melt-quenched amorphous InGaZnO4 (quench rate 3 K/ps), O atom (bonded to 1 In and 3 Ga; 3.10 Å from the defect) at an O vacancy (charge 0; the missing O was bonded to 3 In and 1 Zn; nearest metals In at 1.4 Å, In at 2.0 Å, In at 2.7 Å, Zn at 2.7 Å and Ga at 3.1 Å) by r2SCAN (remark: such values missed their lab check; a learned potential made the glass; it may ionize in a larger cell) → quadrupole coupling C_Q of ¹⁷O 2.67 MHz, field-gradient asymmetry η 0.79